Calculated properties

Hg6Cd4TeS3Se6 in Pm, monoclinic was studied in MACE-MPA-0 (machine-learned potential), where its minimum optical phonon frequency ω_min at the Γ point (imaginary modes negative) equals 16.63 cm-1.
Within rVV10, C8H4Cl2N2 in C2/c, monoclinic is found to have a minimum optical phonon frequency ω_min at the Γ point (imaginary modes negative) of 37.11 cm-1.
PdW4 in Fmmm, orthorhombic was studied in EAM (force field), where its minimum optical phonon frequency ω_min at the Γ point (imaginary modes negative) equals 60.99 cm-1.
Within MACE-MPA-0 (machine-learned potential), AlCdPdHf in F-43m, cubic is found to have a minimum optical phonon frequency ω_min at the Γ point (imaginary modes negative) of 87.89 cm-1.
Within DFT-PBEsol, SnSi5C6 in P-4m2, tetragonal is found to have a minimum optical phonon frequency ω_min at the Γ point (imaginary modes negative) of 127.0 cm-1.
Ru2Pt7 in P-31m was studied in DFT-PBEsol, where its minimum optical phonon frequency ω_min at the Γ point (imaginary modes negative) equals 76.52 cm-1.
Within SevenNet-0 (machine-learned potential), MoCo2Pt in P4/mmm is found to have a minimum optical phonon frequency ω_min at the Γ point (imaginary modes negative) of 42.16 cm-1.
Within MACE-MPA-0 (machine-learned potential), LaAsO3 in R3m, rhombohedral is found to have a minimum optical phonon frequency ω_min at the Γ point (imaginary modes negative) of 109.2 cm-1.
In4Cu2Co in R-3m, rhombohedral was studied in SevenNet-0 (machine-learned potential), where its minimum optical phonon frequency ω_min at the Γ point (imaginary modes negative) equals 15.91 cm-1.
AgZrMg in P4/nmm, tetragonal was studied in DFT-HSE06, where its minimum optical phonon frequency ω_min at the Γ point (imaginary modes negative) equals 77.79 cm-1.
Within PET-MAD-S 1.6 (machine-learned potential), InRu2Y3 in P4/mmm, tetragonal is found to have a minimum optical phonon frequency ω_min at the Γ point (imaginary modes negative) of 65.57 cm-1.
Within SevenNet-l3i5 (machine-learned potential), InPd2Sr in Pmmn, orthorhombic is found to have a minimum optical phonon frequency ω_min at the Γ point (imaginary modes negative) of 49.78 cm-1.
half-Heusler BiNiY ((001) plane strained biaxially by -1%) was studied in PET-OMat-S+D3(BJ) (machine-learned potential), where its minimum optical phonon frequency ω_min at the Γ point (imaginary modes negative) equals 152.6 cm-1.
Within SevenNet-0 (machine-learned potential), MoCaF6 in R-3m, rhombohedral is found to have a minimum optical phonon frequency ω_min at the Γ point (imaginary modes negative) of -86.78 cm-1.
K2Ba2SbBi in P4mm, tetragonal was studied in PET-OMAD-S (machine-learned potential), where its minimum optical phonon frequency ω_min at the Γ point (imaginary modes negative) equals -26.38 cm-1.
Nb4B2TiSe in P-6m2 was studied in MACE-MPA-0 (machine-learned potential), where its minimum optical phonon frequency ω_min at the Γ point (imaginary modes negative) equals 49.19 cm-1.
Within r2SCAN+D3(BJ), C14H10Cl4FeO2S7 in P-1, triclinic (at a pressure of 4 GPa) is found to have a minimum optical phonon frequency ω_min at the Γ point (imaginary modes negative) of 34.60 cm-1.
Zr3FeCu in Fmmm was studied in EAM (force field), where its minimum optical phonon frequency ω_min at the Γ point (imaginary modes negative) equals 10.98 cm-1.
Au4Pd3Ti2 in C2/m, monoclinic was studied in DFT-PBEsol, where its minimum optical phonon frequency ω_min at the Γ point (imaginary modes negative) equals 73.48 cm-1.
Nb2Ge in I4/mmm, tetragonal was studied in PET-MAD-S 1.6 (machine-learned potential), where its minimum optical phonon frequency ω_min at the Γ point (imaginary modes negative) equals 164.7 cm-1.
Within SevenNet-l3i5 (machine-learned potential), LuGa3C3 in Cc is found to have a minimum optical phonon frequency ω_min at the Γ point (imaginary modes negative) of 78.19 cm-1.
Mn2Na3AsO6 in C2/m, monoclinic was studied in SevenNet-0 (machine-learned potential), where its minimum optical phonon frequency ω_min at the Γ point (imaginary modes negative) equals 100.8 cm-1.
Within Stillinger-Weber (force field), Cd5SeTe4 in I-4 is found to have a minimum optical phonon frequency ω_min at the Γ point (imaginary modes negative) of 73.23 cm-1.
Al4Co5 in I4/mmm, tetragonal was studied in PET-OMat-S (machine-learned potential), where its minimum optical phonon frequency ω_min at the Γ point (imaginary modes negative) equals 135.8 cm-1.